Simulation summary

monoclinic BaCaPd3PtTl2In2 (Pm, no. 6) by DFT-PBEsol => shear modulus 12 GPa, Young's modulus 34 GPa
tetragonal Cu6SeS2 (P41212, no. 92), element: Cu, temperature: 600, vacancies: 0 by PET-MAD corrected by r2SCAN, by classical dynamics => log tracer diffusion coefficient of Cu (or its upper limit) at 600 K in the perfect crystal -4.86 log₁₀ of cm²/s, log10 of Cu's ionic conductivity (or its upper limit) at 600 K in the perfect crystal, in dynamics under a potential corrected by DFT 0.68 S/cm, activation energy of Cu's diffusion in the perfect crystal, in dynamics under a potential corrected by DFT 0.17 eV
orthorhombic BaLa2ZnSe5 (Pnma, no. 62) by DFT-HSE06 => calculated band gap 2.3 eV
γ-TiAl(100) (P4/mmm, no. 123) by DFT-r2SCAN => work function 4.4 eV
orthorhombic CsBa2CaGe4 (Pmmn, no. 59) by DFT-r2SCAN => density 4.72 g/cm³, energy above competing phases 64 meV/atom, cohesive energy 3.36 eV/atom, states at Fermi level 0.40 per eV per atom
orthorhombic Ni2B (Fddd, no. 70), slab: large by DFT-r2SCAN => adsorption energy of H by r2SCAN -0.66 eV, adsorption energy of S by r2SCAN -2.15 eV, adsorption energy of H less that of S by r2SCAN 1.49 eV
rhombohedral Co3CuGa4 (R3, no. 146) by r2SCAN+rVV10 => bulk modulus 157 GPa
ZnGa2TeSe3 (P1) by the study of doping limits (r2SCAN+rVV10, against HSE06's band edges) => p-type doping limit above the valence-band top 0.57 eV, n-type doping limit below the conduction-band bottom 0.62 eV, lower doping limit 0.57 eV
cubic Mg3GaN(100) (Pm-3m, no. 221) by r2SCAN+rVV10 => surface energy 1.0 J/m²
Zr9Sn4C6 (R-3m), (0001) surface by DFT-r2SCAN (remark: on (0001), next to Sn) => barrier to splitting gaseous H2O in r2SCAN 0.40 eV, barrier to splitting adsorbed H2O in r2SCAN 0.58 eV, transition-state energy for splitting H2O in r2SCAN 0.4 eV, energy of H2O's fragments side by side in r2SCAN -0.30 eV
Zn14InGa3O20 (Pm) by DFT-r2SCAN => bulk modulus 162 GPa
tetragonal FeGa(AsO4)2 (I-4, no. 82), neutral O-site vacancy (V_O) by r2SCAN+U => change of the net moment by a vacancy 0.00 μB